Computed values

compound; case; functional; remark; Ru 3d5/2 core-level binding energy relative to E_F (calibrated against one experimental peak) [eV]; Ru 3d5/2 core-level shift with respect to the substrate line [eV]
(2×2)-O/Ru(0001) (0.25 ML, hcp hollow); "surface Ru atom (bonded to O and 9 Ru, and to Zn of the adsorbate; 1.1 Å below the adsorbate-free surface's top heavy atom; one of 3 alike) beside reacted ZnMe2 (split into CH3Zn (on Ru) and CH3 (on Ru)), adsorbate coverage of 0.99 per nm²"; RPBE ΔSCF on r²SCAN+rVV10 geometries; "its lab check passed, but had no case like this; other products may be lower"; 279.99; 0.00